{"formula": "Nb(110) on V2C(111) (ζ-Fe2N structure)", "xc": "r²SCAN+rVV10", "W_sep [J/m^2]": 4.29, "adhesion work (no more than twice the surface energy of the metal) [J/m^2]": 4.29, "contact angle θ [degrees]": 43.2, "equilibrium interfacial distance d0 [Å]": 1.49}
{"formula": "Fm-3m NaF(100) on I4/mmm OsAl2(001)", "xc": "r²SCAN+rVV10 with HSE06 band edges", "valence band lineup (film measured from the substrate) [eV]": -8.51, "conduction band lineup (film measured from the substrate) [eV]": -0.706}
{"formula": "Ru(10-10) [P63/mmc]/B6O(10-11) [R-3m], coincidence cell 2", "xc": "r²SCAN+rVV10", "remark": "this method failed a lab check: work of separation", "W_sep [J/m^2]": 3.96}
{"formula": "Zn0.375Cd0.625Se/Zn0.1875Cd0.1875Mg0.625S0.1875Se0.8125 on InP(001)", "xc": "HSE06 with spin–orbit coupling", "conduction band lineup (second layer measured from the first layer) [eV]": 0.654, "valence band lineup (first layer measured from the second layer) [eV]": 0.596, "theoretical Eg(first layer) [eV]": 1.62, "theoretical Eg(second layer) [eV]": 2.87}
{"formula": "Mn3Fe3Co2Ni4", "sg": "P4mm", "xc": "DFT (r2SCAN)", "volumetric mass density [g cm⁻³]": 7.93, "decomposition energy (negative if stable) [meV/atom]": 56, "cohesive energy per atom [eV/atom]": 4.50, "DOS(EF) [per eV per atom]": 0.78}
{"formula": "ZnGaHfN3", "sg": "Cc", "xc": "DFT (PBEsol)", "average volume per atom [Å^3/atom]": 12.6}
{"formula": "orthorhombic Y3Ga8", "sg": "Immm, orthorhombic", "xc": "DFT (r2SCAN)", "average volume per atom [Å^3/atom]": 19.9}
{"formula": "monoclinic BiGaHf2O8", "sg": "P2, monoclinic", "xc": "DFT (r2SCAN)", "theoretical band-gap energy [eV]": 2.06}